Calculated properties

cubic diamond (carbon), S<sub>i</sub>, minimum-energy geometry along the jump path | r²SCAN (remark: this method missed its lab check) | lowest eigenvalue of the elastic dipole tensor in charge state 0 (positive for lattice expansion) 23.6 eV | intermediate principal elastic dipole component, charge 0 (sign convention: positive = expansive) 33.6 eV | P<sub>1</sub> in the 0 charge state (elastic dipole principal values ordered P<sub>1</sub> ≥ P<sub>2</sub> ≥ P<sub>3</sub>, positive for dilatation of the crystal) 89.1 eV
zincite (zinc oxide), V<sub>Zn</sub>-Al<sub>Zn</sub> complex, charge-state-specific ground-state geometry | DD-r2SCAN (remark: not checked against measurements) | lowest eigenvalue of the elastic dipole tensor in charge state -1, with the Fermi level at the VBM (positive for lattice expansion) -4.0 eV | P<sub>2</sub> (principal elastic dipole components ordered P<sub>1</sub> ≤ P<sub>2</sub> ≤ P<sub>3</sub>, positive = expansive), q = -1, E<sub>F</sub> = E<sub>VBM</sub> -3.3 eV | highest elastic dipole principal value for the defect with charge -1, Fermi level at the top of the valence band (expansion positive) -1.9 eV
InGaZnO4 (P2/m), N on O's site next to Si on Ga's site, with its cations ordered, in its lowest form at each charge | r²SCAN (remark: not checked against measurements) | lowest eigenvalue of the elastic dipole tensor in charge state +2, with the Fermi level at the VBM (positive for lattice expansion) -2.6 eV | P<sub>2</sub> (principal elastic dipole components ordered P<sub>1</sub> ≤ P<sub>2</sub> ≤ P<sub>3</sub>, positive = expansive), q = +2, E<sub>F</sub> = E<sub>VBM</sub> 3.3 eV | highest elastic dipole principal value for the defect with charge +2, Fermi level at the top of the valence band (expansion positive) 12.0 eV
bixbyite indium(III) oxide, V<sub>In</sub>-Y<sub>In</sub> complex, minimum-energy geometry along the jump path | GGA-PBEsol (remark: a rival form or path lies close; not checked against measurements) | lowest eigenvalue of the elastic dipole tensor in charge state -3, with the Fermi level at the VBM (positive for lattice expansion) 9.0 eV | P<sub>2</sub> (principal elastic dipole components ordered P<sub>1</sub> ≤ P<sub>2</sub> ≤ P<sub>3</sub>, positive = expansive), q = -3, E<sub>F</sub> = E<sub>VBM</sub> 11.4 eV | highest elastic dipole principal value for the defect with charge -3, Fermi level at the top of the valence band (expansion positive) 15.5 eV
CaF2 (Fm-3m), interstitial H next to interstitial H, in its lowest form at each charge | r²SCAN (remark: the pair may not be bound; not checked against measurements) | lowest eigenvalue of the elastic dipole tensor in charge state +2, with the Fermi level at the VBM (positive for lattice expansion) 4.3 eV | P<sub>2</sub> (principal elastic dipole components ordered P<sub>1</sub> ≤ P<sub>2</sub> ≤ P<sub>3</sub>, positive = expansive), q = +2, E<sub>F</sub> = E<sub>VBM</sub> 6.2 eV | highest elastic dipole principal value for the defect with charge +2, Fermi level at the top of the valence band (expansion positive) 16.7 eV
alpha-quartz SiO2 (P3221), Be on Si's site, in its lowest form at each charge | HSEsol (remark: the supercell may bias an open shell's anisotropy; not checked against measurements) | lowest eigenvalue of the elastic dipole tensor in charge state -1, with the Fermi level at the VBM (positive for lattice expansion) -4.3 eV | P<sub>2</sub> (principal elastic dipole components ordered P<sub>1</sub> ≤ P<sub>2</sub> ≤ P<sub>3</sub>, positive = expansive), q = -1, E<sub>F</sub> = E<sub>VBM</sub> 1.5 eV | highest elastic dipole principal value for the defect with charge -1, Fermi level at the top of the valence band (expansion positive) 4.8 eV
Si2N2O (Cmc21), Al on Si's site, in its lowest form at each charge | r²SCAN (remark: not checked against measurements) | lowest eigenvalue of the elastic dipole tensor in charge state -1, with the Fermi level at the VBM (positive for lattice expansion) 5.8 eV | P<sub>2</sub> (principal elastic dipole components ordered P<sub>1</sub> ≤ P<sub>2</sub> ≤ P<sub>3</sub>, positive = expansive), q = -1, E<sub>F</sub> = E<sub>VBM</sub> 8.2 eV | highest elastic dipole principal value for the defect with charge -1, Fermi level at the top of the valence band (expansion positive) 9.8 eV
beta-Si3N4 (P63/m), Al on Si's site next to interstitial H, in its lowest form at each charge | HSE (remark: the pair may not be bound; not checked against measurements) | lowest eigenvalue of the elastic dipole tensor in charge state -2, with the Fermi level at the VBM (positive for lattice expansion) 11.1 eV | P<sub>2</sub> (principal elastic dipole components ordered P<sub>1</sub> ≤ P<sub>2</sub> ≤ P<sub>3</sub>, positive = expansive), q = -2, E<sub>F</sub> = E<sub>VBM</sub> 12.7 eV | highest elastic dipole principal value for the defect with charge -2, Fermi level at the top of the valence band (expansion positive) 19.2 eV
tetragonal rutile tin dioxide, In<sub>Sn</sub>, charge-state-specific ground-state geometry | HSEsol (remark: the supercell may bias an open shell's anisotropy; not checked against measurements) | lowest eigenvalue of the elastic dipole tensor in charge state 0 (positive for lattice expansion) 4.2 eV | intermediate principal elastic dipole component, charge 0 (sign convention: positive = expansive) 8.0 eV | P<sub>1</sub> in the 0 charge state (elastic dipole principal values ordered P<sub>1</sub> ≥ P<sub>2</sub> ≥ P<sub>3</sub>, positive for dilatation of the crystal) 9.9 eV
4H-silicon carbide, Be<sub>i</sub>, minimum-energy geometry along the jump path | HSE (remark: not checked against measurements) | lowest eigenvalue of the elastic dipole tensor in charge state +2, with the Fermi level at the VBM (positive for lattice expansion) -1.8 eV | P<sub>2</sub> (principal elastic dipole components ordered P<sub>1</sub> ≤ P<sub>2</sub> ≤ P<sub>3</sub>, positive = expansive), q = +2, E<sub>F</sub> = E<sub>VBM</sub> 7.1 eV | highest elastic dipole principal value for the defect with charge +2, Fermi level at the top of the valence band (expansion positive) 7.1 eV
HfSiO4 (I41/amd), B on Si's site next to a vacancy of O, in its lowest form at each charge | r²SCAN (remark: not checked against measurements) | lowest eigenvalue of the elastic dipole tensor in charge state +1, with the Fermi level at the VBM (positive for lattice expansion) -12.5 eV | P<sub>2</sub> (principal elastic dipole components ordered P<sub>1</sub> ≤ P<sub>2</sub> ≤ P<sub>3</sub>, positive = expansive), q = +1, E<sub>F</sub> = E<sub>VBM</sub> -10.7 eV | highest elastic dipole principal value for the defect with charge +1, Fermi level at the top of the valence band (expansion positive) -0.7 eV
zinc-blende SiGe (F-43m), P on Ge's site next to interstitial H, an ordered alloy, in its lowest form at each charge | r²SCAN (remark: not checked against measurements) | lowest eigenvalue of the elastic dipole tensor in charge state 0 (positive for lattice expansion) -1.5 eV | intermediate principal elastic dipole component, charge 0 (sign convention: positive = expansive) -1.5 eV | P<sub>1</sub> in the 0 charge state (elastic dipole principal values ordered P<sub>1</sub> ≥ P<sub>2</sub> ≥ P<sub>3</sub>, positive for dilatation of the crystal) 3.0 eV
β-Ga2O3 (C2/m), interstitial H next to interstitial O, in its lowest form at each charge | r²SCAN (remark: the pair may not be bound; the supercell may bias an open shell's anisotropy; not checked against measurements) | lowest eigenvalue of the elastic dipole tensor in charge state +2, with the Fermi level at the VBM (positive for lattice expansion) 7.7 eV | P<sub>2</sub> (principal elastic dipole components ordered P<sub>1</sub> ≤ P<sub>2</sub> ≤ P<sub>3</sub>, positive = expansive), q = +2, E<sub>F</sub> = E<sub>VBM</sub> 14.0 eV | highest elastic dipole principal value for the defect with charge +2, Fermi level at the top of the valence band (expansion positive) 18.4 eV
hafnia (Pca2<sub>1</sub>), V<sub>O</sub>-C<sub>O</sub> complex, charge-state-specific ground-state geometry | HSE (remark: not checked against measurements) | lowest eigenvalue of the elastic dipole tensor in charge state -2, with the Fermi level at the VBM (positive for lattice expansion) 4.4 eV | P<sub>2</sub> (principal elastic dipole components ordered P<sub>1</sub> ≤ P<sub>2</sub> ≤ P<sub>3</sub>, positive = expansive), q = -2, E<sub>F</sub> = E<sub>VBM</sub> 7.4 eV | highest elastic dipole principal value for the defect with charge -2, Fermi level at the top of the valence band (expansion positive) 13.6 eV
cubic yttria, F<sub>O</sub>-F<sub>O</sub> complex, charge-state-specific ground-state geometry | HSE (remark: not checked against measurements) | lowest eigenvalue of the elastic dipole tensor in charge state 0 (positive for lattice expansion) 3.8 eV | intermediate principal elastic dipole component, charge 0 (sign convention: positive = expansive) 5.4 eV | P<sub>1</sub> in the 0 charge state (elastic dipole principal values ordered P<sub>1</sub> ≥ P<sub>2</sub> ≥ P<sub>3</sub>, positive for dilatation of the crystal) 6.4 eV
B20 cobalt monosilicide, Ge<sub>Si</sub> | RPBE (remark: a doubtful electronic state; not checked against measurements) | minimum principal component of the elastic dipole tensor (positive = expansive) 3.7 eV | middle principal value of the elastic dipole tensor P<sub>ij</sub> (positive = expands the crystal) 3.7 eV | highest principal component of the elastic dipole tensor, P<sub>max</sub> (positive for expansion of the host) 4.9 eV
ZrSiO4 (I41/amd), Y on Zr's site, in its lowest form at each charge | HSE (remark: the supercell may bias an open shell's anisotropy; not checked against measurements) | lowest eigenvalue of the elastic dipole tensor in charge state 0 (positive for lattice expansion) 11.0 eV | intermediate principal elastic dipole component, charge 0 (sign convention: positive = expansive) 13.5 eV | P<sub>1</sub> in the 0 charge state (elastic dipole principal values ordered P<sub>1</sub> ≥ P<sub>2</sub> ≥ P<sub>3</sub>, positive for dilatation of the crystal) 16.9 eV
rhombohedral perovskite LAO, V<sub>La</sub>, charge-state-specific ground-state geometry | HSE (remark: rough, as the host's stress is far from linear; the supercell may bias an open shell's anisotropy; not checked against measurements) | lowest eigenvalue of the elastic dipole tensor in charge state -1, with the Fermi level at the VBM (positive for lattice expansion) -3.0 eV | P<sub>2</sub> (principal elastic dipole components ordered P<sub>1</sub> ≤ P<sub>2</sub> ≤ P<sub>3</sub>, positive = expansive), q = -1, E<sub>F</sub> = E<sub>VBM</sub> 0.3 eV | highest elastic dipole principal value for the defect with charge -1, Fermi level at the top of the valence band (expansion positive) 3.0 eV
C54 TiSi2 (Fddd), Au on Ti's site | RPBE (remark: not checked against measurements) | minimum principal component of the elastic dipole tensor (positive = expansive) 1.0 eV | middle principal value of the elastic dipole tensor P<sub>ij</sub> (positive = expands the crystal) 3.1 eV | highest principal component of the elastic dipole tensor, P<sub>max</sub> (positive for expansion of the host) 6.2 eV
diamond cubic silicon, Cr<sub>i</sub>-B<sub>Si</sub> complex, charge-state-specific ground-state geometry | r²SCAN | lowest eigenvalue of the elastic dipole tensor in charge state 0 (positive for lattice expansion) -7.6 eV | intermediate principal elastic dipole component, charge 0 (sign convention: positive = expansive) -4.9 eV | P<sub>1</sub> in the 0 charge state (elastic dipole principal values ordered P<sub>1</sub> ≥ P<sub>2</sub> ≥ P<sub>3</sub>, positive for dilatation of the crystal) -4.9 eV
wurtzite GaN (P63mc), Mg on Ga's site next to a vacancy of Ga, in the lowest form on its migration path | GGA-PBEsol (remark: the pair may not be bound; a rival form or path lies close; not checked against measurements) | lowest eigenvalue of the elastic dipole tensor in charge state -4, with the Fermi level at the VBM (positive for lattice expansion) 6.9 eV | P<sub>2</sub> (principal elastic dipole components ordered P<sub>1</sub> ≤ P<sub>2</sub> ≤ P<sub>3</sub>, positive = expansive), q = -4, E<sub>F</sub> = E<sub>VBM</sub> 7.2 eV | highest elastic dipole principal value for the defect with charge -4, Fermi level at the top of the valence band (expansion positive) 15.7 eV
ZB gallium arsenide, H<sub>i</sub>-V<sub>As</sub> complex, charge-state-specific ground-state geometry | r²SCAN | lowest eigenvalue of the elastic dipole tensor in charge state 0 (positive for lattice expansion) -12.9 eV | intermediate principal elastic dipole component, charge 0 (sign convention: positive = expansive) -3.3 eV | P<sub>1</sub> in the 0 charge state (elastic dipole principal values ordered P<sub>1</sub> ≥ P<sub>2</sub> ≥ P<sub>3</sub>, positive for dilatation of the crystal) 3.1 eV
α-titanium (P6<sub>3</sub>/mmc), Re<sub>Ti</sub> | GGA-PBEsol (remark: this method missed its lab check) | minimum principal component of the elastic dipole tensor (positive = expansive) -10.0 eV | middle principal value of the elastic dipole tensor P<sub>ij</sub> (positive = expands the crystal) -3.9 eV | highest principal component of the elastic dipole tensor, P<sub>max</sub> (positive for expansion of the host) 5.2 eV
ordered Hf<sub>0.5</sub>Zr<sub>0.5</sub>O<sub>2</sub> (Pc), V<sub>Hf</sub>, chemically ordered alloy, most stable configuration at every charge state | HSE (remark: not checked against measurements) | lowest eigenvalue of the elastic dipole tensor in charge state -2, with the Fermi level at the VBM (positive for lattice expansion) -3.0 eV | P<sub>2</sub> (principal elastic dipole components ordered P<sub>1</sub> ≤ P<sub>2</sub> ≤ P<sub>3</sub>, positive = expansive), q = -2, E<sub>F</sub> = E<sub>VBM</sub> 9.2 eV | highest elastic dipole principal value for the defect with charge -2, Fermi level at the top of the valence band (expansion positive) 17.8 eV